PBE run on CaIr4B4 [P4_2/n] finished: modulus of rigidity = 67.8 GPa, modulus of elasticity = 185 GPa
r2SCAN run on Y4NiPt3 [Pm] finished: modulus of rigidity = 31 GPa, modulus of elasticity = 84 GPa
r2SCAN run on NaCoTiO4 [P2_1/m] finished: modulus of rigidity = 48 GPa, modulus of elasticity = 122 GPa
r2SCAN+rVV10 run on sodium triborate [Pccn], spin-unpolarized finished: modulus of rigidity = 41 GPa, modulus of elasticity = 106 GPa
r2SCAN+rVV10 run on BaBiAuTe3 [Cmcm] finished: modulus of rigidity = 20 GPa, modulus of elasticity = 52 GPa
r2SCAN run on MnCrIr2O5F3 [Pmn2_1] finished: modulus of rigidity = 71 GPa, modulus of elasticity = 189 GPa
r2SCAN run on Li5Zr6As8 [R-3m] finished: modulus of rigidity = 54 GPa, modulus of elasticity = 135 GPa
r2SCAN run on full-Heusler ScAu2Al finished: modulus of rigidity = 22 GPa, modulus of elasticity = 64 GPa
r2SCAN run on PbNbSe2 [P-6m2] finished: modulus of rigidity = 23 GPa, modulus of elasticity = 62 GPa
PBE run on GdMg7 [Im-3m] finished: modulus of rigidity = 20 GPa, modulus of elasticity = 50 GPa
r2SCAN+rVV10 run on BaTa2Se4 [Cmm2] finished: modulus of rigidity = 36 GPa, modulus of elasticity = 92 GPa
r2SCAN run on Li2Sc2CS2 [R-3m] finished: modulus of rigidity = 64.5 GPa, modulus of elasticity = 155 GPa
r2SCAN run on LiGd2Al [Fm-3m] finished: modulus of rigidity = 28.2 GPa, modulus of elasticity = 70 GPa
r2SCAN+rVV10 run on CsInBiSb [Cmme] finished: modulus of rigidity = 10 GPa, modulus of elasticity = 26 GPa
r2SCAN run on NbW8Cr [P4/mmm] finished: modulus of rigidity = 137 GPa, modulus of elasticity = 356 GPa
r2SCAN run on Mo2BP [P6_3/mmc] finished: modulus of rigidity = 123 GPa, modulus of elasticity = 316 GPa
r2SCAN+rVV10 run on TlGa2F9 [P321] finished: modulus of rigidity = 32 GPa, modulus of elasticity = 79 GPa
r2SCAN+rVV10 run on molybdenite (molybdenum(IV) sulfide) [P6_3/mmc] finished: modulus of rigidity = 39.5 GPa, modulus of elasticity = 96.5 GPa [experimental value: Young's modulus 330 GPa (suspended thin sheets, average)]
r2SCAN run on L21 ScAg2In finished: modulus of rigidity = 28 GPa, modulus of elasticity = 77 GPa
PBE run on PrSiB3 [Pmmm], spin-unpolarized finished: modulus of rigidity = 73 GPa, modulus of elasticity = 185 GPa
r2SCAN run on BaAuGa [P63/mmc] finished: modulus of rigidity = 12 GPa, modulus of elasticity = 33 GPa
r2SCAN+rVV10 run on TlBi2O4I [P4/mmm] finished: modulus of rigidity = 17 GPa, modulus of elasticity = 47 GPa
r2SCAN run on V2BeP [P2_1/m] finished: modulus of rigidity = 140 GPa, modulus of elasticity = 342 GPa
r2SCAN run on LiAu5O8 [P-4m2] finished: modulus of rigidity = 22 GPa, modulus of elasticity = 62 GPa